Calculated properties

| crystal | space group | functional | remark | result |
|---|---|---|---|---|
| CsCaBrCl2 | P4/mmm | PBEsol | - | ε∞ (isotropic average) 2.838; orientationally averaged refractive index in the long-wavelength limit 1.685; optical anisotropy Δn (ne − no) 0.014 |
| K2O6BrCl | R3m | PBEsol | - | ε∞ (isotropic average) 2.663; orientationally averaged refractive index in the long-wavelength limit 1.632; optical anisotropy Δn (ne − no) -0.135 |
| MgZn3O4 | Amm2 | PBEsol | doubtful | ε∞ (isotropic average) 4.578; orientationally averaged refractive index in the long-wavelength limit 2.139 |
| ScGa2Al3N6 | Cm | r2SCAN | - | ε∞ (isotropic average) 5.076; orientationally averaged refractive index in the long-wavelength limit 2.253 |
| BaSrHfZrO6 | I-4 | PBE | - | ε∞ (isotropic average) 4.628; orientationally averaged refractive index in the long-wavelength limit 2.151; optical anisotropy Δn (ne − no) 0.022 |
| MgCu2TiO4 | C2/m | PBE | doubtful | ε∞ (isotropic average) 7.487 |
| AlGa3N4 | Pm-3m | PBEsol | doubtful | ε∞ (isotropic average) 7.278; orientationally averaged refractive index in the long-wavelength limit 2.698 |
| Mg2Cd2SeTe3 | Cm | PBEsol | doubtful | ε∞ (isotropic average) 6.726; orientationally averaged refractive index in the long-wavelength limit 2.594 |